Computed values

| compound | space group | case | method | remark | result | experiment |
|---|---|---|---|---|---|---|
| ZrCu2Zn10 | P-1 | Mg substituting for Zn (10-fold site), 1 in 20 | HSE06 | - | near-Fermi-level density of states (DOS, window half-width ≈ 0.4 eV) 0.245 states/eV per atom | - |
| Au3In3Sb | R-3 | - | MS-B86bl | - | near-Fermi-level density of states (DOS, window half-width ≈ 0.4 eV) 0.364 states/eV per atom | - |
| rhombohedral Rh<sub>4</sub>NiSi<sub>2</sub> | R-3m, No. 166 | (0001) surface, d<sub>slab</sub> = 13.1 Å | r2SCAN | - | near-Fermi-level density of states (DOS, window half-width ≈ 0.2 eV) 0.726 states/eV per atom; degree of spin polarisation around E<sub>F</sub> -45.30 %; maximum local spin moment 0.857 μB | - |
| rhombohedral BaPdAg<sub>2</sub>Ga<sub>4</sub> | R-3m, No. 166 | - | MACE-MPA-0 (machine-learned potential) | - | C44 18.15 GPa; ν<sub>H</sub> 0.357; longitudinal sound velocity v<sub>l</sub> (polycrystalline) 3.155 km/s; polycrystalline shear wave velocity 1.487 km/s; elastic Debye temperature θ<sub>D</sub> 179.9 K | - |
| LaScAl2 | Fm-3m | neutral La vacancy, 32-atom cell | r²SCAN+SOC | - | near-Fermi-level density of states (DOS, window half-width ≈ 0.4 eV) 0.600 states/eV per atom | - |
| orthorhombic CaSeO<sub>4</sub> | Cmce, No. 64 | nitrogen substitutional on oxygen (site 1 of 3), sublattice concentration 1/16 | r²SCAN+rVV10 | doubtful | calculated maximum gap around the Fermi energy 2.152 eV | - |
| tetragonal ScRhAu<sub>2</sub> | I-4m2, No. 119 | (100) surface, d<sub>slab</sub> = 8.1 Å | HSE06 | - | calculated band gap 0.0 eV | - |
| bromide of Millon's base (Hg<sub>2</sub>NBr) | - | - | LDA | - | calculated maximum gap around the Fermi energy 1.183 eV; calculated highest occupied to lowest unoccupied eigenvalue gap 1.183 eV | - |
| CsCl-type RuSi | - | copper substitutional on silicon, sublattice concentration 1/16 | r²SCAN+SOC | - | near-Fermi-level density of states (DOS, window half-width ≈ 0.4 eV) 0.216 states/eV per atom | - |
| orthorhombic MnCu<sub>2</sub>Ge | Cmcm, No. 63 | - | LDA | - | magnetic moment 0.8 Bohr magnetons per atom | MnCu2Ge (tetragonal): saturation moment per atom = 0.71 μB (printed as average moment per Mn atom) |
| Mg2Mo3O8 | P63mc | Bi substituting for Mg (6-fold site), 1 in 4 | r2SCAN | doubtful: this method may have relaxed the cell to another structure than the given one | unit cell dimension a 5.764 Å; lattice parameter c 10.87 Å; average distance from the dopant site to its 6 nearest neighbors 2.357 Å; per-atom volume change ΔV/V<sub>0</sub> 5.562 % | - |
| rhombohedral Sb<sub>4</sub>Se<sub>3</sub> | R-3m, No. 166 | neutral selenium vacancy (6-fold site), antimony-rich, 28 atoms/cell | OFR2 | doubtful: it includes the strain energy of another functional's geometry | E<sub>form</sub> 1.5 eV | - |
| hexagonal Cu<sub>3</sub>P | - | arsenic substitutional on phosphorus, sublattice concentration 1/6 | SG4 | doubtful: it includes the strain energy of another functional's geometry | substitution energy E<sub>sub</sub> 0.6 eV | - |
| W3Si4 | I4/mmm | (100) surface, 6.3 Å film | HSE06 | - | vacuum work function 4.5 eV | - |
| monoclinic Ag<sub>4</sub>Zn | C2/m, No. 12 | gold substitutional on silver (next to 8 Ag and 4 Zn), sublattice concentration 1/28 | N12 | doubtful: it includes the strain energy of another functional's geometry | substitution energy E<sub>sub</sub> -0.3 eV | - |
| Pb4O2SBr2 | C2/m | (010) surface, 4.1 Å film | HSE06 | - | average nearest-neighbor distance ⟨d<sub>NN</sub>⟩ 2.399 Å; geometric slab thickness excluding atomic radii 2.232 Å; minimum interatomic distance 2.185 Å | - |